Relaxed structures from a DFT study of interstitial Cr in MgZnSe2 (P-4m2)

They can include metastable forms and reference structures, such as a clean host or a free molecule. Learned potentials proposed many of the starting structures, and made any amorphous part.

A periodic cell (CrMg12Se24Zn12, charge +4, atomic moments summing to 1.9 μB), relaxed in r2SCAN+rVV10:
49
Lattice="-4.0806 -8.1612 -5.8158 4.0806 -8.1612 5.8158 -8.1612 4.0806 5.8158" pbc="T T T"
Zn -2.089 -10.196 -2.883
Zn -6.505 -6.149 -2.653
Zn -2.059 -6.129 -2.697
Se -2.131 -12.239 -1.556
Se -6.12 -8.209 -1.563
Se -6.049 -4.083 -1.564
Se -2.077 -8.186 -1.511
Se -2.034 -4.066 -1.519
Mg -0.236 -12.072 0.015
Mg -8.098 -8.181 0.034
Mg -4.119 -8.16 0.005
Mg -7.976 -4.239 0.021
Mg -4.042 -4.15 0.022
Mg -0.037 -4.121 0.043
Mg -0.194 -0.195 -0.015
Mg -0.091 -8.129 0.065
Se 0.13 -14.3 1.401
Se -8.324 -2.021 1.406
Se -4.081 -10.194 1.533
Se -4.09 -2.055 1.474
Se -0.007 -2.092 1.55
Se -0.039 -10.163 1.57
Se -8.171 -6.173 1.596
Se -4.061 -6.162 1.568
Se -0.027 -6.117 1.553
Zn -6.144 -10.207 2.708
Zn -6.094 -5.738 2.681
Zn -2.075 -10.161 2.92
Zn 1.96 -10.205 2.946
Zn 1.984 -6.11 2.911
Zn -2.059 -2.092 2.863
Zn -2.01 -6.092 2.951
Zn -5.69 -2.048 3.209
Se 1.98 -8.152 4.251
Se -2.035 -8.147 4.282
Se -2.112 -4.063 4.283
Se -6.111 -12.099 4.435
Se -6.165 -8.313 4.433
Se -6.178 -4.07 4.374
Se -6.116 0.001 4.361
Cr -6.14 -10.203 5.828
Mg -0.012 -8.161 5.793
Mg -3.957 -7.949 5.814
Mg -4.073 -4.06 5.849
Mg -0.081 -4.014 5.766
Se -0.026 -6.078 7.293
Se -4.124 -6.053 7.43
Se -4.136 -2.035 7.367
Zn -2.042 -6.501 8.478

A periodic cell (CrMg12Se24Zn12, charge +2, atomic moments summing to 3.4 μB), relaxed in r2SCAN+rVV10:
49
Lattice="-4.0806 -8.1612 -5.8158 4.0806 -8.1612 5.8158 -8.1612 4.0806 5.8158" pbc="T T T"
Zn -6.082 -6.239 -2.928
Zn -2.077 -10.395 -2.671
Zn -1.943 -5.945 -2.698
Se -5.909 -4.123 -1.688
Se -6.14 -8.172 -1.475
Se -2.046 -8.163 -1.487
Se -1.98 -3.945 -1.47
Se -2.046 -12.389 -1.429
Mg -7.905 -4.052 -0.254
Mg -4.033 -4.072 0.032
Mg -4.123 -8.176 0.06
Se 0.163 -14.459 1.519
Se -4.091 -10.231 1.546
Se 0.002 -10.247 1.454
Se -4.134 -6.11 1.525
Se -0.068 -6.1 1.512
Se -8.29 -5.972 1.526
Cr -10.189 -4.091 1.528
Se -8.197 -2.109 1.488
Se -4.075 -2.022 1.517
Se 0.057 -1.959 1.557
Zn -2.014 -10.177 2.843
Zn -6.13 -10.171 2.907
Zn -2.096 -6.132 2.918
Zn -6.132 -6.041 2.94
Zn -6.091 -2.056 2.905
Zn -2.079 -2.024 2.948
Se 1.864 -8.173 4.173
Se -6.145 -8.122 4.247
Se -2.095 -8.188 4.266
Se -2.027 -4.081 4.263
Se -6.113 -4.043 4.309
Se -6.127 -0.013 4.27
Se -6.107 -12.235 4.359
Mg 3.866 -8.229 5.577
Mg -8.103 -8.24 5.825
Mg -0.092 -8.152 5.813
Mg -4.12 -8.134 5.79
Mg -8.123 -4.074 5.841
Mg -4.048 -4.048 5.809
Mg -4.132 0.028 5.827
Mg -0.051 -4.105 5.855
Mg -8.094 0.026 5.855
Se -4.034 -6.103 7.332
Se 0.034 -6.14 7.365
Se -4.091 -2.011 7.355
Zn -6.118 -6.106 8.604
Zn -6.17 -2.054 8.638
Zn -2.01 -6.137 8.738

A periodic cell (CrMg12Se24Zn12, atomic moments summing to 3.3 μB), relaxed in r2SCAN+rVV10 with forces of up to 0.14 eV/Å left:
49
Lattice="-4.0806 -8.1612 -5.8158 4.0806 -8.1612 5.8158 -8.1612 4.0806 5.8158" pbc="T T T"
Zn -6.231 -6.065 -2.982
Cr -3.575 -7.775 -2.916
Se -2.03 -12.363 -1.604
Se -6.022 -8.162 -1.582
Se -6.107 -4.099 -1.532
Se -1.914 -3.903 -1.48
Se -1.977 -8.624 -1.231
Mg -4.01 -4.115 -0.08
Mg -8.072 -8.151 -0.024
Mg -8.142 -4.029 0.03
Mg -4.065 -8.249 0.132
Se -0.307 -14.257 1.241
Se 0.03 -10.234 1.509
Se -8.092 -6.12 1.497
Se -4.035 -6.12 1.494
Se 0.027 -6.083 1.451
Se -4.025 -2.066 1.468
Se -8.07 -1.983 1.517
Se 0.065 -1.965 1.51
Se -4.092 -10.303 1.581
Zn -6.123 -10.24 2.93
Zn -2.008 -10.229 2.889
Zn -10.092 -6.27 2.887
Zn -6.058 -6.118 2.889
Zn -1.991 -6.131 2.856
Zn -2.024 -2.081 2.856
Zn -6.046 -2.023 2.856
Zn -10.118 -1.886 3.011
Se -2.008 -8.165 4.223
Se 1.986 -8.179 4.171
Se -6.059 -4.07 4.248
Se -1.978 -4.091 4.237
Se -6.096 -12.27 4.297
Se -6.071 -8.163 4.256
Se -6.016 0.008 4.262
Mg -8.148 -8.088 5.7
Mg -4.02 -8.159 5.779
Mg 0.012 -8.184 5.767
Mg -8.031 -4.086 5.841
Mg -4.013 -4.075 5.758
Mg 0.05 -4.102 5.776
Mg -8.035 0.057 5.789
Se -4.056 -6.104 7.28
Se -0.081 -6.148 7.286
Se -4.028 -2.045 7.292
Zn -6.088 -6.105 8.639
Zn -6.093 -2.092 8.63
Zn -2.063 -6.119 8.698
Mg -4.148 -4.086 11.451

A periodic cell (CrMg12Se24Zn12, charge +6), relaxed in r2SCAN+rVV10:
49
Lattice="-4.0806 -8.1612 -5.8158 4.0806 -8.1612 5.8158 -8.1612 4.0806 5.8158" pbc="T T T"
Zn -6.568 -6.169 -2.639
Zn -1.978 -6.13 -2.57
Se -6.078 -8.216 -1.589
Se -5.993 -4.104 -1.595
Se -2.103 -12.247 -1.545
Se -2.021 -8.225 -1.52
Se -1.976 -4.037 -1.521
Mg -8.043 -8.168 0.025
Mg -4.089 -8.145 -0.016
Mg -7.874 -4.249 0.028
Mg -3.998 -4.164 0.02
Mg -0.166 -0.262 -0.035
Mg -0.276 -12.071 0.079
Mg -0.029 -8.127 0.06
Se -8.328 -1.949 1.322
Se 0.284 -14.345 1.391
Se -4.011 -10.183 1.531
Se -4.062 -2.064 1.453
Se 0.013 -10.152 1.587
Se -8.114 -6.165 1.602
Se -4.029 -6.174 1.568
Se 0.011 -6.128 1.573
Se 0.048 -2.118 1.57
Zn -6.103 -10.194 2.594
Zn -6.041 -5.67 2.664
Zn -2.042 -2.086 2.836
Zn -2.019 -10.172 2.934
Zn 2.015 -10.19 2.93
Zn -10.182 -6.149 2.918
Zn -1.987 -6.081 2.93
Zn 1.997 -6.118 2.951
Zn -5.579 -2.058 3.248
Se 2.021 -8.16 4.259
Se -1.994 -8.146 4.26
Se -2.08 -4.058 4.258
Se -6.125 -4.066 4.39
Se -6.064 -0.011 4.363
Se -6.051 -12.015 4.474
Se -6.207 -8.39 4.463
Mg -3.948 -7.819 5.708
Cr -6.085 -10.198 5.83
Mg 0.022 -8.164 5.792
Mg -0.07 -4.012 5.759
Mg -4.02 -4.031 5.851
Mg -8.131 -0.063 5.856
Se -0.019 -6.074 7.273
Se -4.086 -6.031 7.427
Se -4.132 -2.014 7.393
Zn -2.017 -6.606 8.418

A periodic cell (CrMg12Se24Zn12, charge +6, atomic moments summing to 3.2 μB), relaxed in r2SCAN+rVV10:
49
Lattice="-4.0806 -8.1612 -5.8158 4.0806 -8.1612 5.8158 -8.1612 4.0806 5.8158" pbc="T T T"
Zn -6.459 -6.162 -2.702
Zn -2.011 -6.133 -2.749
Se -6.068 -8.22 -1.591
Se -5.997 -4.101 -1.593
Se -2.102 -12.242 -1.543
Se -2.027 -8.192 -1.548
Se -1.973 -4.076 -1.539
Mg -8.044 -8.169 0.019
Mg -4.061 -8.176 -0.028
Mg -0.042 -8.133 0.008
Mg -7.922 -4.219 0.01
Mg -3.989 -4.152 -0.022
Mg -0.119 -0.217 0.006
Mg -0.204 -12.063 0.055
Se 0.165 -14.308 1.41
Se -8.271 -2.002 1.394
Se -4.068 -10.178 1.547
Se -4.047 -2.071 1.46
Se -0.007 -10.121 1.603
Se -8.11 -6.166 1.587
Se -4.02 -6.162 1.551
Se 0.018 -6.143 1.597
Se 0.042 -2.156 1.57
Zn -6.045 -5.755 2.705
Zn -6.122 -10.167 2.76
Zn -2.035 -2.093 2.828
Zn -2.059 -10.178 2.913
Zn 2.006 -10.193 2.938
Zn -10.173 -6.139 2.914
Zn -1.994 -6.112 2.943
Zn 2.054 -6.121 2.937
Zn -5.668 -2.046 3.177
Se -2.022 -8.151 4.275
Se 2.025 -8.158 4.28
Se -2.082 -4.072 4.263
Se -6.049 -0.01 4.35
Se -6.065 -12.085 4.429
Se -6.151 -8.275 4.444
Se -6.12 -4.065 4.361
Cr -6.098 -10.189 5.826
Mg 0.008 -8.164 5.796
Mg -3.945 -7.911 5.83
Mg -0.059 -4.023 5.792
Mg -8.124 -0.071 5.807
Mg -4.053 -4.033 5.866
Se -0.01 -6.086 7.297
Se -4.086 -6.014 7.447
Se -4.098 -2.008 7.381
Zn -2.024 -6.491 8.498

A periodic cell (CrMg12Se24Zn12, charge +1, atomic moments summing to 4 μB), relaxed in r2SCAN+rVV10:
49
Lattice="-4.0806 -8.1612 -5.8158 4.0806 -8.1612 5.8158 -8.1612 4.0806 5.8158" pbc="T T T"
Zn -6.107 -6.173 -2.944
Zn -2.029 -10.399 -2.743
Zn -2 -5.928 -2.75
Se -6 -4.095 -1.627
Se -6.129 -8.163 -1.523
Se -2.008 -3.958 -1.458
Se -2.039 -12.367 -1.449
Se -2.035 -8.157 -1.446
Mg -8.009 -4.082 -0.173
Mg -4.122 -8.168 0.03
Mg -4.074 -4.072 0.034
Se 0.065 -14.351 1.522
Se -4.087 -10.219 1.524
Se 0.008 -10.219 1.492
Se -8.195 -6.081 1.508
Se -4.099 -6.118 1.522
Se -0.027 -6.101 1.517
Se -8.175 -2.075 1.501
Se -4.084 -2.024 1.52
Se 0.032 -1.987 1.55
Cr -10.18 -4.088 1.704
Zn -6.129 -10.203 2.891
Zn -2.031 -10.179 2.863
Zn -6.127 -6.1 2.907
Zn -2.063 -6.122 2.905
Zn -6.113 -2.045 2.9
Zn -2.059 -2.032 2.911
Se 1.938 -8.162 4.22
Se -6.121 -12.249 4.296
Se -6.138 -8.159 4.254
Se -2.072 -8.171 4.264
Se -6.119 -4.072 4.279
Se -2.034 -4.078 4.265
Se -6.132 -0.004 4.269
Mg 3.949 -8.179 5.663
Mg -8.115 -8.197 5.832
Mg -4.105 -8.163 5.785
Mg -0.058 -8.161 5.805
Mg -8.113 -4.071 5.839
Mg -4.071 -4.077 5.788
Mg -0.044 -4.099 5.837
Mg -4.1 0.003 5.797
Mg -8.108 0.029 5.852
Se -4.067 -6.123 7.315
Se 0.005 -6.138 7.342
Se -4.086 -2.038 7.325
Zn -6.11 -6.097 8.653
Zn -2.037 -6.132 8.709
Zn -6.135 -2.06 8.656

A periodic cell (CrMg12Se24Zn12, charge +3, atomic moments summing to 2.7 μB), relaxed in r2SCAN+rVV10:
49
Lattice="-4.0806 -8.1612 -5.8158 4.0806 -8.1612 5.8158 -8.1612 4.0806 5.8158" pbc="T T T"
Zn -6.11 -6.221 -2.91
Zn -2.007 -10.49 -2.712
Zn -1.996 -5.857 -2.711
Se -2.044 -8.174 -1.655
Se -5.863 -4.101 -1.711
Se -6.146 -8.159 -1.474
Se -1.971 -3.892 -1.46
Se -2.059 -12.431 -1.424
Mg -7.823 -4.088 -0.253
Mg -4.117 -8.204 0.022
Mg -4.017 -4.07 0.04
Se -0.025 -10.203 1.423
Se 0.157 -14.453 1.528
Se -4.113 -6.138 1.487
Se -0.085 -6.093 1.475
Se -8.271 -5.986 1.515
Cr -10.187 -4.09 1.501
Se -8.264 -2.183 1.506
Se -4.083 -2.014 1.509
Se -4.097 -10.23 1.562
Se 0.134 -1.885 1.561
Zn -2.014 -10.142 2.848
Zn -6.083 -6.065 2.926
Zn -2.098 -6.143 2.906
Zn -6.068 -2.1 2.93
Zn -6.115 -10.138 2.952
Zn -2.115 -1.998 2.97
Se 1.809 -8.169 4.172
Se -2.012 -4.074 4.229
Se -2.122 -8.176 4.287
Se -6.153 -8.107 4.273
Se -6.077 -4.08 4.304
Se -6.118 -0.055 4.279
Se -6.097 -12.241 4.517
Mg 3.796 -8.184 5.57
Mg -8.122 -8.214 5.829
Mg -4.138 -8.138 5.814
Mg -0.127 -8.125 5.834
Mg -8.118 -4.05 5.774
Mg -4.013 -4.068 5.814
Mg -4.125 -0.03 5.842
Mg -0.066 -4.096 5.857
Mg -8.077 0.052 5.851
Se -4.026 -6.108 7.37
Se 0.01 -6.113 7.396
Se -4.073 -2.052 7.396
Zn -6.149 -6.077 8.581
Zn -6.195 -2.082 8.612
Zn -2.013 -6.173 8.785

A periodic cell (CrMg12Se24Zn12, charge +5, atomic moments summing to 1.2 μB), relaxed in r2SCAN+rVV10 with forces of up to 0.12 eV/Å left:
49
Lattice="-4.0806 -8.1612 -5.8158 4.0806 -8.1612 5.8158 -8.1612 4.0806 5.8158" pbc="T T T"
Zn -2.067 -10.202 -2.887
Zn -6.515 -6.153 -2.669
Zn -2.056 -6.137 -2.712
Se -6.123 -8.209 -1.565
Se -6.052 -4.089 -1.571
Se -2.129 -12.237 -1.541
Se -2.073 -8.187 -1.512
Se -2.033 -4.072 -1.522
Mg -0.22 -12.063 0.019
Mg -8.099 -8.182 0.043
Mg -4.115 -8.165 -0.006
Mg -0.075 -8.122 0.036
Mg -7.979 -4.234 0.026
Mg -4.043 -4.15 0.005
Mg -0.024 -4.133 0.006
Mg -0.176 -0.212 -0.016
Se 0.125 -14.305 1.408
Se -8.314 -2.009 1.403
Se -4.087 -10.187 1.54
Se -4.093 -2.063 1.476
Se -0.039 -10.137 1.588
Se -8.164 -6.172 1.595
Se -4.07 -6.16 1.567
Se -0.026 -6.116 1.592
Se -0.001 -2.126 1.572
Zn -6.152 -10.218 2.716
Zn -6.104 -5.739 2.692
Zn -2.067 -2.075 2.847
Zn -2.081 -10.167 2.913
Zn 1.972 -10.208 2.936
Zn -2.035 -6.079 2.936
Zn 2.009 -6.113 2.925
Zn -5.697 -2.046 3.211
Se 1.98 -8.16 4.266
Se -2.043 -8.137 4.277
Se -2.119 -4.056 4.281
Se -6.109 -12.105 4.44
Se -6.17 -8.317 4.428
Se -6.166 -4.067 4.37
Se -6.1 0.001 4.36
Cr -6.136 -10.203 5.832
Mg -0.018 -8.161 5.795
Mg -3.977 -7.931 5.815
Mg -0.082 -4.015 5.77
Mg -4.084 -4.052 5.861
Se -0.04 -6.08 7.295
Se -4.122 -6.041 7.432
Se -4.136 -2.034 7.371
Zn -2.055 -6.507 8.483

A periodic cell (CrMg12Se24Zn12, charge +5, atomic moments summing to 2.6 μB), relaxed in r2SCAN+rVV10:
49
Lattice="-4.0806 -8.1612 -5.8158 4.0806 -8.1612 5.8158 -8.1612 4.0806 5.8158" pbc="T T T"
Zn -2.066 -10.211 -2.89
Zn -6.511 -6.147 -2.681
Zn -2.058 -6.131 -2.725
Se -6.123 -8.206 -1.577
Se -6.055 -4.083 -1.579
Se -2.123 -12.24 -1.533
Se -2.076 -8.185 -1.521
Se -2.036 -4.072 -1.523
Mg -0.22 -12.058 0.037
Mg -8.095 -8.185 0.036
Mg -4.12 -8.166 -0.015
Mg -0.078 -8.115 0.029
Mg -7.975 -4.24 0.023
Mg -4.051 -4.151 0.001
Mg -0.024 -4.138 0.004
Mg -0.171 -0.217 0.002
Se 0.124 -14.305 1.408
Se -8.318 -2.018 1.404
Se -4.091 -10.183 1.539
Se -4.092 -2.064 1.466
Se -0.04 -10.122 1.594
Se -8.164 -6.178 1.595
Se -4.071 -6.165 1.559
Se -0.025 -6.117 1.604
Se -0.004 -2.137 1.576
Zn -6.152 -10.208 2.726
Zn -6.1 -5.753 2.698
Zn -2.072 -2.082 2.848
Zn -2.086 -10.156 2.912
Zn 1.973 -10.201 2.938
Zn -2.044 -6.083 2.934
Zn 2.015 -6.117 2.925
Zn -5.688 -2.045 3.208
Se 1.99 -8.16 4.277
Se -2.046 -8.134 4.282
Se -2.122 -4.058 4.281
Se -6.109 -12.102 4.438
Se -6.172 -8.31 4.438
Se -6.167 -4.068 4.369
Se -6.102 0 4.359
Cr -6.137 -10.204 5.829
Mg -0.019 -8.156 5.794
Mg -3.973 -7.936 5.823
Mg -0.086 -4.011 5.768
Mg -4.084 -4.059 5.86
Se -0.038 -6.075 7.286
Se -4.122 -6.045 7.439
Se -4.135 -2.036 7.373
Zn -2.044 -6.498 8.486

A periodic cell (CrMg12Se24Zn12, charge +3, atomic moments summing to 2.7 μB), relaxed in r2SCAN+rVV10:
49
Lattice="-4.0806 -8.1612 -5.8158 4.0806 -8.1612 5.8158 -8.1612 4.0806 5.8158" pbc="T T T"
Zn -2.093 -6.221 -2.948
Zn -6.031 -6.137 -2.859
Se -6.18 -8.206 -1.574
Se -2.011 -12.244 -1.51
Se -2.027 -8.201 -1.518
Se -5.946 -3.966 -1.465
Se -2.164 -3.987 -1.549
Mg -4.118 -8.244 -0.086
Mg 0.009 -12.286 0.039
Mg -8.157 -4.068 0.041
Mg -0.021 -0.062 0.006
Mg -4.012 -4.426 0.25
Se -4.061 -2.079 1.293
Se -0.021 -14.329 1.515
Se -4.254 -10.228 1.487
Se -8.113 -6.147 1.49
Se 0.004 -6.117 1.467
Se 0.053 -2.079 1.501
Se -8.203 -2.036 1.554
Se 0.022 -10.203 1.656
Se -4.054 -6.402 1.677
Zn -2.289 -10.225 2.729
Zn -1.966 -2.061 2.826
Zn -1.943 -6.161 2.886
Zn -10.142 -6.144 2.872
Zn 1.995 -6.048 2.855
Zn -6.168 -2.078 2.867
Zn -6.226 -10.208 2.991
Zn -6.163 -6.185 2.952
Se -6.094 -4.103 4.242
Se -2.049 -4.105 4.2
Se -6.112 -0.048 4.231
Se -6.128 -12.239 4.344
Cr 0.031 -10.225 4.325
Se -1.847 -8.309 4.325
Se 1.909 -8.288 4.28
Se -6.111 -8.181 4.357
Mg -0.021 -4.051 5.73
Mg -4.033 -8.239 5.79
Mg -8.126 -4.065 5.782
Mg -4.056 -4.036 5.753
Mg -4.111 -0.051 5.829
Mg -8.145 0.016 5.765
Mg 0.052 -7.885 6.089
Se -3.874 -6.126 7.215
Se -4.122 -2.087 7.377
Se 0.063 -5.893 7.496
Zn -5.802 -6.123 8.532
Zn -1.993 -6.104 8.817

A periodic cell (CrMg12Se24Zn12, charge +2, atomic moments summing to 3.4 μB), relaxed in r2SCAN+rVV10 with forces of up to 0.13 eV/Å left:
49
Lattice="-4.0806 -8.1612 -5.8158 4.0806 -8.1612 5.8158 -8.1612 4.0806 5.8158" pbc="T T T"
Zn -2.091 -10.186 -2.981
Zn -6.093 -6.088 -2.881
Se -2.157 -12.336 -1.564
Se -6.104 -8.17 -1.56
Se -2.031 -8.165 -1.586
Se -2.062 -4.062 -1.567
Se -6.172 -4.038 -1.516
Mg -4.061 -8.142 -0.072
Mg -4.101 -4.078 -0.068
Mg -0.039 -12.27 -0.009
Mg -8.135 -8.119 -0.047
Mg -8.204 -4.078 0.035
Mg -4.022 -12.039 0.27
Se -4.207 -6.115 1.449
Se 0.006 -6.112 1.419
Se -0.016 -2.022 1.448
Se -0.013 -14.264 1.533
Se -0.037 -10.195 1.481
Se -8.184 -6.143 1.543
Se -8.121 -2.01 1.505
Se -4.04 -2.205 1.648
Se -4.028 -10.008 1.663
Zn -2.201 -6.104 2.65
Zn -10.177 -2.022 2.85
Zn 1.972 -10.214 2.851
Zn -6.182 -6.12 2.946
Zn -6.139 -2.055 2.941
Zn -1.942 -2.044 2.908
Zn -6.087 -10.167 2.999
Zn -1.953 -10.154 2.967
Cr 0.019 -6.108 4.211
Se -6.159 -12.225 4.303
Se -6.126 -8.129 4.338
Se 1.891 -8.05 4.262
Se -1.899 -8.009 4.338
Se -1.852 -4.185 4.297
Se -6.068 -4.089 4.301
Se -6.09 0.007 4.262
Mg -8.152 -4.118 5.734
Mg -8.158 0.051 5.714
Mg -4.067 -8.096 5.849
Mg 4.026 -8.093 5.796
Mg -4.008 -4.142 5.772
Mg 0.016 -8.314 6.11
Se -3.911 -2.044 7.232
Se -4.1 -6.077 7.387
Se 0.007 -6.089 7.361
Zn -5.919 -2.055 8.451
Zn -2.062 -6.098 8.746

A periodic cell (CrMg12Se24Zn12, charge +1, atomic moments summing to 3.9 μB), relaxed in r2SCAN+rVV10 with forces of up to 0.11 eV/Å left:
49
Lattice="-4.0806 -8.1612 -5.8158 4.0806 -8.1612 5.8158 -8.1612 4.0806 5.8158" pbc="T T T"
Zn -2.033 -10.249 -2.896
Zn -6.08 -6.131 -2.946
Se -6.152 -4.122 -1.565
Se -2.024 -4.128 -1.563
Se -2.029 -12.295 -1.543
Se -6.083 -8.201 -1.483
Se -2.046 -8.205 -1.53
Mg -4.087 -4.21 -0.114
Mg -8.161 -4.136 -0.001
Mg -8.163 -8.208 0.116
Mg -4.01 -8.207 0.061
Mg -0.089 -4.129 0.066
Se -4.076 -2.139 1.426
Se 0.015 -14.335 1.505
Se -4.102 -10.269 1.517
Se 0 -10.247 1.501
Se -0.001 -6.186 1.521
Se -8.158 -6.142 1.547
Se -4.102 -6.144 1.514
Se -8.157 -2.094 1.513
Se 0.013 -2.068 1.526
Zn -6.124 -10.257 2.922
Zn -2.041 -10.25 2.857
Zn -6.121 -6.183 2.921
Zn -2.051 -6.167 2.871
Zn -6.145 -2.154 2.89
Zn -10.193 -2.099 2.897
Zn -2.011 -2.122 2.875
Cr -4.104 -0.062 2.894
Se -2.093 -8.211 4.234
Se -6.116 -12.297 4.297
Se -6.126 -8.22 4.29
Se 2.062 -8.215 4.256
Se -6.109 -4.141 4.293
Se -2.071 -4.129 4.256
Se -6.176 -0.063 4.354
Mg -0.024 -8.184 5.655
Mg -0.01 -4.051 5.718
Mg -8.163 -8.207 5.808
Mg -4.089 -8.222 5.806
Mg -8.159 -4.128 5.796
Mg -4.078 -4.131 5.817
Mg -8.167 4.034 5.8
Se -4.083 -6.183 7.321
Se -0.016 -6.124 7.261
Se -4.076 -2.116 7.356
Zn -6.127 -6.166 8.691
Zn -2.094 -6.137 8.725
Zn -6.123 -2.089 8.712

A periodic cell (CrMg12Se24Zn12, charge +1, atomic moments summing to 3.9 μB), relaxed in r2SCAN+rVV10 with forces of up to 0.15 eV/Å left:
49
Lattice="-4.0806 -8.1612 -5.8158 4.0806 -8.1612 5.8158 -8.1612 4.0806 5.8158" pbc="T T T"
Zn -2.077 -10.214 -2.889
Zn -6.117 -6.112 -2.886
Zn -2.063 -6.119 -2.887
Se -2.044 -12.257 -1.529
Se -6.114 -8.158 -1.522
Se -2.077 -8.17 -1.527
Se -6.149 -4.086 -1.5
Se -2.092 -4.082 -1.516
Mg -0.021 -12.267 0.014
Mg -0.094 -8.257 0.014
Mg -4.092 -8.17 0.011
Mg -8.092 -8.091 0.029
Mg -8.167 -4.069 0.034
Mg -4.118 -4.066 0.019
Mg -0.094 -4.006 0.015
Mg -0.035 0.012 0.026
Se -0.011 -14.283 1.544
Se -4.075 -10.215 1.519
Se -0.016 -10.244 1.55
Se -4.104 -6.121 1.527
Se -0.056 -6.132 1.524
Se -8.183 -6.096 1.571
Se -8.174 -2.044 1.568
Se -4.108 -2.04 1.556
Se -0.029 -2.02 1.552
Zn -2.053 -10.226 2.922
Zn 2.014 -10.204 2.932
Zn -6.132 -6.217 2.879
Zn 2.026 -6.141 2.949
Zn -6.135 -2.046 2.909
Zn -2.071 -2.033 2.921
Zn -6.025 -10.215 2.98
Zn -2.139 -6.144 2.977
Se -6.14 -12.241 4.336
Se -6.124 -8.179 4.331
Se -2.049 -8.185 4.306
Se 2.019 -8.169 4.304
Se -6.122 -4.128 4.332
Se -2.016 -4.086 4.287
Se -6.121 0.031 4.33
Mg -4.072 -8.184 5.848
Mg -0.015 -8.168 5.837
Mg -4.001 -4.173 5.839
Mg 0.014 -4.103 5.824
Cr -6.138 -2.056 5.854
Se -4.044 -2.054 7.349
Se -4.089 -6.162 7.388
Se 0.005 -6.131 7.36
Zn -2.029 -6.038 8.694

A periodic cell (CrMg12Se24Zn12, atomic moments summing to 3.3 μB), relaxed in r2SCAN+rVV10 with forces of up to 0.13 eV/Å left:
49
Lattice="-4.0806 -8.1612 -5.8158 4.0806 -8.1612 5.8158 -8.1612 4.0806 5.8158" pbc="T T T"
Zn -6.453 -6.437 -3.537
Cr -4.36 -7.365 -2.767
Se -6.117 -4.274 -1.676
Se -2.055 -12.187 -1.534
Se -2.066 -8.068 -1.529
Se -1.999 -3.991 -1.514
Se -6.076 -8.441 -1.295
Mg -8.107 -4.063 -0.12
Mg -4.141 -4.087 -0.108
Mg -0.058 -16.204 -0.016
Mg -8.184 -8.108 0.049
Mg -4.044 -8.225 0.198
Se 0.608 -14.105 1.243
Se -0.066 -10.111 1.519
Se -4.066 -6.069 1.493
Se -8.15 -6.042 1.512
Se -0.022 -6.033 1.519
Se -7.92 -2.042 1.464
Se -4.01 -2.037 1.458
Se 0.032 -1.931 1.548
Se -4.097 -10.281 1.602
Zn -6.178 -10.211 2.918
Zn 1.965 -10.135 2.887
Zn -2.057 -6.172 2.896
Zn -10.148 -6.071 2.9
Zn -6.09 -6.072 2.862
Zn 2.015 -6.075 2.891
Zn -2.044 -2.115 2.896
Zn -5.97 -2.023 2.904
Zn -9.858 -1.872 2.895
Zn -2.064 -10.327 2.971
Se -2.1 -8.219 4.232
Se -6.115 -8.103 4.202
Se -2.112 -4.136 4.239
Se -6.164 -12.255 4.28
Se 1.993 -8.096 4.275
Se -6.133 -4.053 4.284
Se -6.099 0.022 4.289
Mg -8.137 -7.983 5.74
Mg -0.077 -3.988 5.719
Mg -4.117 -8.153 5.788
Mg -0.075 -8.162 5.755
Mg -4.105 -4.066 5.82
Mg -8.148 -3.986 5.832
Mg -8.133 0.098 5.827
Se -0.417 -6.064 7.112
Se -4.2 -6.118 7.319
Se -4.122 -2.021 7.341
Zn -2.213 -6.103 8.749

A periodic cell (CrMg12Se24Zn12, atomic moments summing to 3.3 μB), relaxed in r2SCAN+rVV10 with forces of up to 0.13 eV/Å left:
49
Lattice="-4.0806 -8.1612 -5.8158 4.0806 -8.1612 5.8158 -8.1612 4.0806 5.8158" pbc="T T T"
Zn -5.942 -6.367 -2.9
Se -6.118 -8.331 -1.556
Se -2.036 -12.252 -1.52
Se -2.001 -8.182 -1.536
Se -1.972 -4.1 -1.55
Se -5.966 -4.624 -1.217
Mg -4.062 -8.147 -0.081
Mg -8.136 -8.139 -0.013
Mg -8.107 -4.081 0.002
Mg -0.009 -12.187 0.062
Mg 0.003 -8.27 0.057
Mg -3.9 -4.133 0.081
Se -4.331 -10.233 1.295
Se 0.083 -14.326 1.482
Se -8.173 -6.13 1.54
Se 0.017 -6.147 1.489
Se 0.034 -2.077 1.482
Se -8.122 -2.03 1.505
Se -4.082 -2.027 1.477
Se -4.064 -6.207 1.554
Se -0.163 -10.224 1.673
Cr -2.941 -11.854 2.6
Zn -2.015 -6.068 2.818
Zn -2.024 -2.094 2.811
Zn -6.204 -10.185 2.865
Zn 1.94 -10.193 2.901
Zn -10.195 -6.143 2.905
Zn -6.128 -6.137 2.912
Zn 2.022 -6.117 2.911
Zn -10.143 -2.072 2.906
Zn -6.101 -2.062 2.9
Zn -2.306 -9.763 3.573
Se -2.152 -4.071 4.181
Se -6.063 0.005 4.236
Se -6.06 -12.22 4.263
Se -6.135 -8.171 4.301
Se 2.075 -8.149 4.299
Se -6.146 -4.094 4.283
Se -1.958 -7.685 4.623
Mg -0.114 -4.099 5.61
Mg -4.112 -4.072 5.807
Mg -8.089 -0.034 5.769
Mg -8.096 4.043 5.774
Mg -4.13 -8.097 5.879
Mg 0.154 -8.069 5.922
Se -4.151 -2.023 7.315
Se -4.138 -6.061 7.396
Se 0.079 -5.98 7.409
Zn -2.062 -6.099 8.715
